First-principles data

Calculations on an O atom (in C5CrO5; bonded to C; O-C 1.14 Å; one of 2 alike) of the adsorbed product of the step Cr(CO)6 → Cr(CO)5* + CO on hydroxylated monoclinic HfO2(-111), with 2.3 terminal OH and 2.3 bridging OH per nm² (coverage 0.76 per nm²) with PBEsol ΔSCF on r²SCAN+rVV10 geometries (remark: its lab check passed, but had no case like this; the product may have lower forms; less sure, as electrons probably drifted into a level that the hole pulls down) yield an O 1s core-level binding energy (CLBE, from the surface's pre-adsorption vacuum level, aligned to one measured peak) of 538.78 eV and an O 1s BE shift from the substrate signal of 3.43 eV.